Compound  Symmetry  System  Method  Remark  Result
4H-SiC  P63mc  interstitial Ti, 4H polytype, charge +1, spin 3/2, about C3v symmetry, nucleus: C with 4 Si at 1.88 to 1.89 Å, 5.0 Å from the atom with the most spin, mean of 3 alike  HSE06  -  A_iso(¹³C) 4.55 MHz; dipolar part of the ¹³C hyperfine interaction, (A∥ − A_iso)/2 0.28 MHz; Voronoi spin population of the atom 0.008 electrons; atomic s spin population ρs (PAW sphere) 0.002 electrons; Np↑ − Np↓ in the atom's PAW sphere 0.003 electrons
orthorhombic antipolar Hf0.5Zr0.5O2 (space group No. 61, Pbca) containing lead on 3.12% of its cation sites and charge-balancing oxygen vacancies on 1.56% of its O sites  -  fully relaxed Zr16Hf15PbO63 supercell, one special quasi-random structure  r2SCAN  not checked against measurements  total energy difference with respect to the polar Pca2_1 polymorph -9.1 meV per formula unit
Co self-adatom on Co(0001) with 25 at.% Ti in the outermost layer  -  -  RPBE  the same calculation in r2SCAN+rVV10 missed its lab check on metal adatoms; the added element's arrangement is assumed  adatom adsorption energy, E_ads = E(slab+atom) − E(slab) − E(atom) -3.886 eV
amorphous SiO2 film surface with an areal OH density of 4.1/nm²  -  reaction Mo(CO)6 → Mo(CO)5* + CO at a full inhibitor layer of HCOOH (bound by HCOOH + OH* → CHO2* + H2O; 4.1 per nm²), less one molecule per cell,, 10 Pa gas pressure, 1.45 nm² cell  transition-state theory on r²SCAN+rVV10  not checked against measurements; one patch of a glass that a learned potential made; the slab has a lower form; with estimated vibrations  log10(r_net / s⁻¹) per site at 150 °C, competing reactions neglected -12.1; log10(r_net / s⁻¹) per site at 250 °C, competing reactions neglected -9.7; log10(r_net / s⁻¹) per site at 350 °C, competing reactions neglected -8.0
gas-phase electron-impact dissociative ionization IrCl3(OH) + e⁻ → OH⁺ + IrCl3 + 2e⁻  -  -  ωB97M-V//ωB97X-D3(BJ)  not checked against measurements  Eth (thermochemical, 0 K) 15.36 eV
bond scission of adsorbed CH3CH(CH3)NH2 that gives CH3C(CH3)NH2* and H* on rhodium (111)  -  -  rev-vdW-DF2  this method missed its lab check  forward activation barrier from the adsorbed reactant 0.80 eV; transition-state level on the energy profile, with the gas-phase reactant as zero -0.64 eV
pristine Ru(0001)  -  band of the skeletal bend at N bonded to two C and two Ru (mixed with the antisymmetric Ru-N stretch of N bonded to two C and two Ru; skeletal bend at Ru bonded to N and 9 Ru; the 2nd highest in wavenumber of 3 such; one mode per cell) at the reacting site before the step NMe2* + H* → HNMe2 (earlier: HNMe2 dissociates at a bond to H), lateral cell size 1.0 nm²  r²SCAN+rVV10  such values missed their lab check in r2SCAN+rVV10  harmonic frequency ω 429 cm⁻¹; harmonic vibrational frequency upon H-to-D isotopic substitution 388 cm⁻¹
Ir(111) with a quarter monolayer of O adsorbed at fcc hollows in a (2×2) pattern  -  surface Ir atom (bonded to 9 Ir, and to N of the adsorbate; 1.2 Å below the adsorbate-free surface's top heavy atom) beside intact adsorbed N2O, adsorbate coverage of 0.98 per nm²  r²SCAN on r²SCAN+rVV10 geometries  at best metastable, as a reacted form is lower  Bader charge on Ir in the ground state 0.15 e; Bader charge of Ir with the core hole (hole charge included) -0.01 e
ZnCl* + H* → Zn* + HCl* on the Ni(111) surface  -  -  harmonic transition-state theory on r²SCAN+rVV10//rev-vdW-DF2  the same calculation in rev-vdW-DF2 missed its lab check on barriers; no saddle was found on the path  base-10 logarithm of the per-site forward rate constant in s⁻¹ at 200 °C and unit coverages -5.4; base-10 logarithm of the per-site forward rate constant in s⁻¹ at 300 °C and unit coverages -1.8; base-10 logarithm of the per-site forward rate constant in s⁻¹ at 400 °C and unit coverages 0.8; log10 of the backward rate constant in site⁻¹ s⁻¹ at 300 °C and unit coverages 11.8
pair of neutral H and Al atoms in vacuum  -  minimum-energy electronic state among those found  scalar-relativistic r²SCAN  -  gap from the lowest to the next electron configuration found with the atoms 0.25 Å apart 0.70 eV; gap from the lowest to the next electron configuration found with the atoms 0.3 Å apart 0.65 eV; gap from the lowest to the next electron configuration found with the atoms 0.35 Å apart 0.67 eV; gap from the lowest to the next electron configuration found with the atoms 0.4 Å apart 0.77 eV; gap from the lowest to the next electron configuration found with the atoms 0.45 Å apart 0.58 eV; gap from the lowest to the next electron configuration found with the atoms 0.5 Å apart 0.34 eV
tetragonal (P42/nmc) ZrO2 with Zn on 3.12% of the cation sites and compensating vacancies on 1.56% of the O sites  -  clamped to the polar phase's (111) plane at +2% biaxial strain, in its own lowest orientation, one quasi-random Zr31ZnO63 cell  r2SCAN  not checked against measurements; the tetragonal cell is distorted, and is tetragonal only on average  shortest axis of the pseudocubic unit cell 5.117 Å; pseudocubic lattice parameter bpc, with apc ≤ bpc ≤ cpc 5.133 Å; pseudocubic long-axis length 5.260 Å
IGZO  P2/m  Al–O complex (Al_Zn–O_i), Ga and Zn ordered in rows, charge +1, on the O site with 2 Ga at 1.89 to 1.90 Å and 2 Zn at 1.99 to 2.34 Å, atom: Ga with 4 O at 1.83 to 1.87 Å, 1.9 Å from the defect  r2SCAN  -  ground-state Bader charge of Ga 1.89 e; Bader charge difference Δq of Ga (defective minus pristine crystal) -0.04 e
gas-phase dissociation ZrCl4(thf)⁻ → ZrCl4⁻ + THF  -  thf: tetrahydrofuran  ωB97M-V//ωB97X-D3(BJ)  not checked against measurements  E_diss at 0 K 0.55 eV
H_i in amorphous Ga2O3  -  number of atoms: 180, sample index: 7  r²SCAN + transition-state theory  a learned potential made the glass; the activation energy is too high, to judge by measurements  log10 defect diffusivity (cm²/s), 100 °C, EF at conduction band minimum, trapping at q = -1 -17.0; log10 defect diffusivity (cm²/s), 200 °C, EF at conduction band minimum, trapping at q = -1 -13.9; log10 defect diffusivity (cm²/s), 300 °C, EF at conduction band minimum, trapping at q = -1 -11.9; log10 defect diffusivity (cm²/s), 400 °C, EF at conduction band minimum, trapping at q = -1 -10.4
amorphous In-Ga-O with In:Ga = 1:1  -  Ga atom (bonded to 5 O; 2.86 Å from the defect) at interstitial H (charge -1; as H on metal; nearest metals In at 1.8 Å, Ga at 2.3 Å, Ga at 2.9 Å, In at 3.0 Å and Ga at 3.2 Å)  LAK on r²SCAN geometries  such values missed their lab check; a learned potential made the glass; usually not the lowest form at this charge  ⁷¹Ga quadrupolar coupling constant C_Q 11.5 MHz
amorphous Al2O3 film surface with an areal OH density of 7.2/nm²  -  reaction MoCl5 → MoCl4* + Cl* at a full inhibitor layer of acetic acid (bound by AcOH + OH* → C2H3O2* + H2O; 5.4 per nm²), less one molecule per cell,, 10 Pa gas pressure, 1.11 nm² cell  transition-state theory on HSE06-D3(BJ)//r²SCAN+rVV10  not checked against measurements; a structure isn't fully relaxed; from a constrained structure, not a true saddle; one patch of a glass that a learned potential made; the reference layer relaxed to a lower form; the slab has a lower form; with estimated vibrations  log10 of the rate constant from the adsorbed state in s⁻¹ at 400 °C -7.1